Simulation summary

formula	space group	system	method	remark	result	measured
CaAgAs	#194	-	r²SCAN	-	cell length a 4.460 angstrom; unit-cell edge length c 7.796 angstrom; density 5.511 g/cc; ⟨dNN⟩ 2.793 angstrom; smallest interatomic separation 2.575 angstrom	-
SrPtSb	#187	Sn_Sb, ε_biaxial = +0.75%, strain plane (0001) in the ordered-cell basis, Sn doping level 25%	AM05	-	near-Fermi-level density of states (DOS, window half-width ≈ 0.4 eV) 0.500 states/eV per atom	-
CrSi	P213	(001) surface, 9.2 Å film	LDA	-	calculated Eg 0.00 eV	bulk CrSi (P213): band gap 0 eV (metallic, no gap)
Nb3Ga2	P4/mbm	neutral Ga vacancy, 30-atom cell	r²SCAN	-	mean outward displacement of first-shell atoms from the defect site -0.047 angstrom; largest displacement of a host atom 0.119 angstrom	-
LiAsF6	R-3	Sn substituting for As, 1 in 4	SCAN	doubtful: it includes the strain energy of another functional's geometry	ΔE_sub 1.82 eV	-
(0001) SrCd2As2 surface	#164	film thickness 7.3 Å	SevenNet-l3i5 (machine-learned potential)	-	E_surf 0.36 J/m²	-
(110) Fe3NiB2 surface	#42	film thickness 7.0 Å	MACE-MPA-0 (machine-learned potential)	-	E_surf 2.65 J/m²	-
(010) NaAgH2F4 surface	#12	film thickness 3.5 Å	HSEsol	-	valence band maximum below the vacuum level 7.48 eV	-